DFT results

NaLaGa4 (space group P-6m2) was studied in r2SCAN, where its imaginary part of the interband dielectric function at 3 eV equals 17 and its imaginary part of the interband dielectric function at 5 eV equals 6.4.
Within r2SCAN, YFe2Al2B (space group P4/mmm) is found to have a modulus of rigidity of 87.8 GPa, a Young's modulus of elasticity of 207 GPa, a Poisson's ratio of 0.18, a volumetric mass density of 5.01 g/cm³, a bulk modulus −V(∂P/∂V) of 108 GPa and a universal anisotropy of 0.16.
AgNiTe4 (space group P2/m) was studied in r²SCAN+rVV10, where its silver electric field gradient (Vzz) equals 6.95 ×10²¹ V/m², its electric field gradient asymmetry η at the silver nucleus equals 0.02, its nickel electric field gradient (Vzz) equals -1.22 ×10²¹ V/m², its electric field gradient asymmetry η at the nickel nucleus equals 0.08, its magnitude of the Ni quadrupole coupling constant equals 4.79 MHz and its highest Ni NQR frequency equals 2.40 MHz.
Rb2TeS (space group Pnma) was studied in r²SCAN+rVV10, where its cell volume per atom equals 35.7 Å^3/atom.